DFT results

Calculations on the O$_{\mathrm{i}}$-O$_{\mathrm{i}}$ associate in baddeleyite-type HfO$_2$ (C1 geometry, q = -2) with PBEsol at r²SCAN's lattice yield an oxygen–oxygen bond distance in the defect centre of 1.435 Å. With r²SCAN+rVV10, we obtain for an O atom (bonded to O, and to O of the surface) of intact adsorbed O3 on amorphous InGaZnO4 with 6.9 OH per nm² (coverage 0.86 per nm²) (remark: one small patch, and a learned potential made the glass; the surface is metastable, as it has a lower form; a bond of the surface opens) a r(O-O) of 1.37 Å, an O–O_surf bond length of 1.49 Å and a vertical position with respect to the top non-H surface atom prior to adsorption of 0.8 Å. With r²SCAN+rVV10, we obtain for an O atom (bonded to O, and to 2 Ir of the surface) of intact adsorbed O3 on Ir(111)-(2×2) with 0.25 ML of O in fcc sites (adsorption density 0.98 nm⁻²) (remark: at best metastable, as a reacted form is lower) a r(O-O) of 1.38 Å, a shortest O(adsorbate)–Ir(surface) bond length of 2.15 Å, a longest O–Ir bond length to the surface of 2.16 Å and a vertical position with respect to the top non-H surface atom prior to adsorption of 0.6 Å. Calculations on an O atom (bonded to O, and to Al of the surface; one of 2 alike) of intact adsorbed O3 on bare Al(111) surface (adsorption density 0.91 nm⁻²) with r²SCAN+rVV10 (remark: at best metastable, as a reacted form is lower) yield a r(O-O) of 1.47 Å, a distance from adsorbate O to the bonded surface Al atom of 1.83 Å and a vertical position with respect to the top non-H surface atom prior to adsorption of 1.8 Å. With HSE06 at r²SCAN's lattice, we obtain for the O$_{\mathrm{i}}$-Zr$_{\mathrm{Si}}$ associate in low quartz (SiO$_2$) (C1 geometry, q = 0) an oxygen–oxygen bond distance in the defect centre of 1.480 Å. With r²SCAN+rVV10, we obtain for an O atom (bonded to O, and to Si and Co of the surface; one of 2 alike) of intact adsorbed O3 on bare CoSi2(111), ending in a Si-Co-Si trilayer (coverage 0.91 per nm²) (remark: at best metastable, as a reacted form is lower) a r(O-O) of 1.49 Å, a distance from adsorbate O to the bonded surface Si atom of 1.77 Å, a distance from adsorbate O to the bonded surface Co atom of 2.01 Å and a vertical position with respect to the top non-H surface atom prior to adsorption of 1.3 Å.